Computed values

## RuCu<sub>3</sub>O<sub>6</sub> (space group R-3), Fe-for-Ru substitution (site 2 of 2), 1 in 4
r2SCAN+rVV10 results
density of electronic states g(E) within roughly 0.4 eV on either side of the Fermi level: 0.392 states/eV per atom
spin polarization around the Fermi energy: -21.62 %
total magnetic moment per cell: 3.969 μB
largest single-site spin moment (m<sub>max</sub>): 2.113 μB

## Cu<sub>4</sub>Zn<sub>8</sub>Sn (space group C2/m), Al-for-Zn substitution (14-fold site), 1 in 16
HSE06 results
density of electronic states g(E) within roughly 0.4 eV on either side of the Fermi level: 0.254 states/eV per atom

## MgZr<sub>3</sub> (space group P4/mmm), neutral Zr vacancy (next to 4 Mg and 8 Zr), 36-atom cell
PBEsol results
density of electronic states g(E) within roughly 0.4 eV on either side of the Fermi level: 1.002 states/eV per atom

## B2 PdAl (space group Pm-3m)
LDA results
density of electronic states g(E) within roughly 0.4 eV on either side of the Fermi level: 0.323 states/eV per atom

## SnHf<sub>2</sub>MoS<sub>8</sub> (space group C2/m)
r2SCAN results
density of electronic states g(E) within roughly 0.4 eV on either side of the Fermi level: 0.377 states/eV per atom

## W<sub>2</sub>RuAl<sub>5</sub> (space group P4/mmm), Ge-for-Al substitution (next to 8 Al and 4 W), 1 in 20
PBEsol results
density of electronic states g(E) within roughly 0.4 eV on either side of the Fermi level: 0.619 states/eV per atom

## Cu2HgGeSe3Te (space group Cm), Sb substituting for Ge, 1 in 4
PBEsol results
density of electronic states g(E) within roughly 0.4 eV on either side of the Fermi level: 0.185 states/eV per atom

## Sr4PdZn3 (space group Pmm2), neutral Zn vacancy (site 3 of 3), 32-atom cell
HSE06 results
density of electronic states g(E) within roughly 0.4 eV on either side of the Fermi level: 0.593 states/eV per atom